Calculated properties

rev-vdW-DF2 run on α-cristobalite SiO₂(101) slab bearing 4.9 single silanols (≡Si-OH) per square nanometer of surface, band of the Hf-Cl stretch of Cl bonded to Hf (one mode per cell) at the reacting site after the step O-HfCl3* + NH3 → O-HfCl2(NH2)* + HCl (earlier: HfCl4 binds at O-H and loses Cl as HCl), cell area 1.6 nm² (remark: not checked against measurements; the product may have lower forms; less sure, as it couples to atoms that were held) finished: infrared intensity per cell for polarization perpendicular to the surface = 32 km/mol
HSE06 ΔSCF on r²SCAN geometries run on reduced-density amorphous InGaZnO₄ (ρ = 5.53 g cm⁻³), In atom (with a share of the trapped electrons; neighbours O at 2.07, 2.21, 2.29 and 2.32 Å; nearest metal Zn at 2.80 Å; 1.55 Å from the defect) at an O vacancy (charge 0; the missing O was bonded to 2 In and 2 Zn; nearest metals In at 1.6 Å, In at 1.9 Å, Zn at 2.4 Å, Zn at 3.1 Å and Ga at 3.6 Å) (remark: not checked against measurements; a learned potential made the glass) finished: In 3d BE shift vs. mean In BE of the defect-free film = -0.57 eV
transition-state theory on HSE06-D3(BJ)//r²SCAN+rVV10 run on Cu₂O(100) with bridging OH at an areal density of 5.6/nm², standing in for copper's native oxide, reaction Mo(cht)(CO)3 → Mo(cht)(CO)2* + CO (Mo(cht)(CO)3 = tricarbonyl(cycloheptatriene)molybdenum), 1.43 nm² periodic slab, gas held at 10 Pa (remark: r2SCAN+rVV10 missed its lab check on sticking probabilities) finished: Arrhenius activation energy referenced to the adsorbed state at 250 °C = 1.56 eV, log10 of the rate constant from the adsorbed state in s⁻¹ at 250 °C = -2.8, log10 of the reverse rate constant in s⁻¹ at 250 °C = 7.5, log10 of the fraction of impinging molecules that react at 250 °C = -11.4
r²SCAN + one-dimensional multiphonon theory with HSE06 coupling run on monoclinic hafnium(IV) oxide, substitutional chromium impurity at the hafnium site, spin-polarized, total moment 2 μB at charge state 0 and 3 μB at charge state -1 (remark: the host also self-traps holes; from an extrapolated curve; other routes probably dominate; such values missed their lab check badly, and real capture can be far faster) finished: direct nonradiative multiphonon hole capture cross section at T = 300 K, initial charge state -1 = 3.7e-15 cm²
transition-state theory on HSE06-D3(BJ)//r²SCAN+rVV10 run on amorphous Al2O3 with 7.2 F per nm², reaction MoO2Cl2 → MoO2Cl* + Cl* at a full inhibitor layer of aniline (bound by aniline → aniline*; 0.9 per nm²), 1.11 nm² cell, gas at 10 Pa (remark: not checked against measurements; from a constrained structure, not a true saddle; in the adsorbed product the ligand only bridges to the surface; one patch of a glass that a learned potential made; the constraint may raise the top; the slab has a lower form; with estimated vibrations) finished: log10 of the reverse rate constant in s⁻¹ at 400 °C = 11.1
harmonic transition-state theory on RPBE//rev-vdW-DF2 run on surface reaction Ru(CH₂CHCHCH₂)* + O* ⟶ Ru(CH₂CHCHCH)* + OH* on the Ru(0001) slab finished: log10(kf/s⁻¹) at 200 °C, per site at unit coverages = -1.6, log10(kf/s⁻¹) at 300 °C, per site at unit coverages = 1.1, log10(kf/s⁻¹) at 400 °C, per site at unit coverages = 2.9, base-10 logarithm of the per-site reverse rate constant in s⁻¹ at 300 °C and unit coverages = 5.3
rev-vdW-DF2 run on the reaction ZrCl* → Zr* + Cl* on Si-terminated ZrSi2(021) (axes c < a < b) finished: transition-state Zr–Cl bond length for the bond being broken = 3.28 Å, absolute value of the transition-state imaginary frequency, frozen slab = 127 cm^-1, net Bader charge of the adsorbate at the transition state = 0.39 e, zero-point vibrational energy correction to the forward reaction barrier = -0.01 eV
ωB97M-V/SMD//B3LYP-D4 with no outer waters run on aqueous [CrO2(O2)(H2O)], roughly trigonal bipyramidal, singlet, ligand bound by 2 O; ligand, in any protonation state: peroxide finished: Cr IAO atomic charge = 1.43 e, IAO charge on the O₂ ligand = -0.72 e, net IAO charge on the coordinated water molecule = 0.25 e, mean IAO charge per oxido ligand = -0.48 e, max q_IAO(H) = 0.460 e
LAK on r²SCAN geometries run on amorphous InGaZnO_x (In/Ga/Zn molar ratio 3/2/1), In atom (bonded to 5 O at 2.09 to 2.27 Å), defect-free quenched configuration #1 (remark: such values missed their lab check, which had only other elements; a learned potential made the glass) finished: ¹¹⁵In NQCC (C_Q) = 263 MHz
optB88-vdW//rev-vdW-DF2 run on elementary step CH₃CHCH* → CH₃CCH* + H* at the Al/Ni-terminated (110) surface of NiAl (remark: not checked against measurements) finished: surface reaction energy ΔE, each adsorbate in its own cell = -0.23 eV
DD-RSH-CAM run on hexagonal cadmium(II) selenide, substitutional boron impurity at the selenium site finished: shortest B–Se bond length, q = +3 = 1.98 Å, distance of the B atom from the lattice site, charge +3 = 2.85 Å, shortest B–Cd bond length, q = 0 = 2.42 Å, distance of the B atom from the lattice site, charge 0 = 0.02 Å, shortest B–Cd bond length, q = -1 = 2.28 Å, distance of the B atom from the lattice site, charge -1 = 0.04 Å
LAK on r²SCAN geometries run on Ga₂O₃ in the amorphous state, Ga atom (bonded to 4 O; 3.74 Å from the defect) at an O vacancy (charge 0; the missing O was bonded to 3 Ga; nearest metals Ga at 1.5 Å, Ga at 1.6 Å, Ga at 2.2 Å, Ga at 3.4 Å and Ga at 3.5 Å) (remark: such values missed their lab check; a learned potential made the glass) finished: nuclear quadrupole coupling constant C_Q of ⁷¹Ga = 25.6 MHz
ωB97M-V//ωB97X-D3(BJ) run on electron-induced dipolar dissociation of gaseous Si(CF₃)Cl₃ into Cl⁻ and Si(CF₃)Cl₂⁺ (remark: not checked against measurements) finished: thermodynamic threshold energy at 0 K = 9.35 eV
r²SCAN-D4/SMD//B3LYP-D4 with no outer waters run on the aqueous equilibrium [Ba(H2O)9]²⁺ + C2H6O7P2²⁻ ⇌ [Ba(C2H6O7P2)(H2O)6] + 3 H2O, ligand, in any protonation state: 1-hydroxyethane-1,1-diphosphonate (remark: the same calculation in ωB97M-V/SMD missed its lab check; the method's mean absolute error on like measurements is 8.8 log units) finished: common logarithm of the equilibrium binding constant at 25 °C = 8.9
r²SCAN+rVV10//rev-vdW-DF2 run on surface reaction CH₃CH₂OH* + Cl* ⟶ CH₃CH₂O* + HCl* on the Cu(111) slab (remark: not checked against measurements) finished: surface reaction energy ΔE, each adsorbate in its own cell = 1.15 eV
PBE0-D3(BJ)//ωB97X-D3(BJ) run on ligand redistribution AlCl₃(g) + Si₂H₆(g) → AlHCl₂(g) + SiH₃SiH₂Cl(g) (remark: not checked against measurements; the saddle lies below the separated products) finished: activation enthalpy at 298 K relative to the separated reactants on the singlet surface = 49.3 kJ mol⁻¹
DFT-r2SCAN run on CoSi₂(111)/3C-SiC(111) coincidence interface (Si/Si termination) containing interstitial B, minimum-energy interstitial site, 1 solute atom/1.10 nm², supercell matching 9:13 surface cells, rotation θ = 13.9°, ε(SiC) = 1.5%, 1.5% (remark: not checked against measurements; an idealized interface, with no sites tried inside the SiC) finished: E_seg relative to a bulk CoSi₂ interstitial site (negative = bound) = -3.03 eV
RPBE run on single Ru atom adsorbed on Ta(110) at a biaxial strain of −1.5% (remark: the same calculation in r2SCAN+rVV10 missed its lab check on metal adatoms) finished: energy of adsorption from the free atom (negative for stable adsorption) = -6.417 eV
DD-RSH-CAM run on 3R-MoS2 [R3m], Ga on Mo's site (remark: this method missed its lab check) finished: (0/1-) defect level above the top of the valence band = 0.31 eV, (0/1-) defect level below the bottom of the conduction band = 1.07 eV, (1-/2-) defect level above the top of the valence band = 0.77 eV, (1-/2-) defect level below the bottom of the conduction band = 0.61 eV
binary-encounter-Bethe (BEB) theory on Hartree-Fock orbitals with an ωB97M-V threshold run on gaseous Si(iPr)4, name: tetraisopropylsilane (remark: not checked against measurements) finished: σ_ion (total, electron impact, 10 eV) = 0.440 Å², σ_ion (total, electron impact, 12 eV) = 1.46 Å², σ_ion (total, electron impact, 15 eV) = 4.30 Å², σ_ion (total, electron impact, 20 eV) = 12.3 Å², σ_ion (total, electron impact, 30 eV) = 24.3 Å², σ_ion (total, electron impact, 50 eV) = 34.2 Å²
r²SCAN on r²SCAN+rVV10 geometries run on Al(111) (clean surface), N atom (in C2H6N; bonded to 2 C, and to 2 Al of the surface) of the adsorbed product of the step SiMe3* → SiMe2* + Me* (earlier: SiMe3(NMe2) dissociates at its bond to NMe2), surface coverage 0.91 nm⁻² (remark: the product may have lower forms) finished: initial-state Bader charge of N (no core hole) = -1.60 e, net Bader charge of the core-ionized nitrogen atom, core-hole charge included = -1.38 e, core-hole-induced increase in the adsorbate's Bader electron count (overestimates CT) = 0.39
a collision-limit estimate on CCSD(T)//PBE0-D3(BJ) run on gas-phase reaction AsCl2(SH) → AsCl2 + SH (remark: not checked against measurements) finished: upper bound on log10(k∞/s⁻¹) at 200 °C = -9.0, upper bound on log10(k∞/s⁻¹) at 300 °C = -4.5, upper bound on log10(k∞/s⁻¹) at 400 °C = -1.3
DFT-HSE06 run on beta-trisilicon tetranitride [P6₃/m, #176], substitutional rhodium impurity at the silicon site, ground-state configuration in each charge state (remark: the supercell may bias an open shell's anisotropy; a doubtful electronic state; it may have changed its form; not checked against measurements) finished: ε(+1/0) − E_VBM at -2% biaxial (001) strain = 1.050 eV
dielectric-dependent range-separated hybrid r²SCAN run on Sb adatom on freestanding monolayer 1T-PtS₂ (remark: a charge is only barely stable) finished: lowest-energy charge state for a mid-gap Fermi level = 0.00 e, highest thermodynamically stable charge state = 2 e, most negative thermodynamically stable charge = -1 e
r²SCAN-D4//ωB97X-D3(BJ) run on gas-phase dissociative electron attachment e⁻ + Co(C2Me2)(CO)(NO) → Co(CO)(NO)⁻ + MeC≡CMe, C2Me2: 2-butyne (remark: not checked against measurements) finished: thermodynamic threshold energy at 0 K = 0.64 eV
LAK on r²SCAN geometries run on c-Si (Fd-3m) at a substitutional Sb doping level of 7.7×10²⁰ cm⁻³ (atomic fraction 1.56%), without spin-orbit coupling, periodic arrangement of neutral dopant atoms, undoped bulk r2SCAN cell dimensions (remark: not checked against measurements) finished: εF − εc = 0.227 eV
r²SCAN+rVV10 run on zinc blende Al0.75Sc0.25N with Zn on 6.25% of the cation sites and compensating vacancies on 2.08% of the N sites, stress-free, one quasi-random Al33Sc12Zn3N47 cell finished: volume per cation site = 22.76 Å³
DFT-PBEsol run on yttrium and scandium co-doped monoclinic Hf₀.₅Zr₀.₅O₂ (P21/c) on 6.25% and 6.25% of cation sites respectively, with 3.12% of O sites vacant for charge compensation, zero stress, one Hf₁₄Zr₁₄Y₂Sc₂O₆₂ special quasirandom structure (SQS) (remark: not checked against measurements) finished: shortest edge length of the pseudo-cubic unit cell = 5.158 Å, middle pseudocubic lattice parameter = 5.183 Å, longest edge of the pseudocubic cell = 5.312 Å
DFT-r2SCAN run on Σ35 (513)[11-2] symmetric tilt grain boundary in bcc Mo (remark: this method missed its lab check) finished: grain-boundary energy γGB = 2.251 J/m^2, excess volume divided by interface area, δV = 0.29 Å
transition-state theory on ωB97M-V//r²SCAN+rVV10 run on dimerized Si(100)-(2×1) surface saturated with one H atom per dimer atom, reaction [C4H9O3P]H* + HfCl4 → [C4H9O3P]HfCl3* + HCl at a full inhibitor layer of butylphosphonic acid (bound by BuPO3H2 + H* → PC4H10O3* + H2; 5.1 per nm²), 1.18 nm² periodic slab, gas held at 10 Pa (remark: not checked against measurements; from a constrained structure, not a true saddle; the products lie above the transition state; with estimated vibrations) finished: Arrhenius activation energy referenced to the adsorbed state at 250 °C = 1.61 eV, log10 of the rate constant from the adsorbed state in s⁻¹ at 250 °C = -3.2, log10 of the fraction of impinging molecules that react at 250 °C = -16.9
detailed balance with unit sticking on optB88-vdW//rev-vdW-DF2 run on SiH₃Br on Si-terminated tetragonal WSi₂(112) (remark: the same calculation in rev-vdW-DF2 missed its lab check on binding energies) finished: base-10 logarithm of the desorption rate constant in s⁻¹ at 200 °C = 11.0, base-10 logarithm of the desorption rate constant in s⁻¹ at 300 °C = 11.7, base-10 logarithm of the desorption rate constant in s⁻¹ at 400 °C = 12.1
a collision-limit estimate on ωB97M-V//PBE0-D3(BJ) run on the gas-phase reaction SiH3Br → SiH2Br + H (remark: not checked against measurements) finished: upper bound on log10(k∞/s⁻¹) at 200 °C = -25.0, upper bound on log10(k∞/s⁻¹) at 300 °C = -17.6, upper bound on log10(k∞/s⁻¹) at 400 °C = -12.4